Computed values

## monoclinic hafnium(IV) oxide [P2_1/c], tellurium replacing oxygen (Te_O), 3-coordinate O site, mean O–Hf bond length 2.08 Å, spin-only moments 0 μB (charge 0) and 1 μB (charge -1)
HISS results
remark: the host also self-traps holes; such values missed their lab check
vertical emission energy if radiative (hole capture at charge -1): 5.09 eV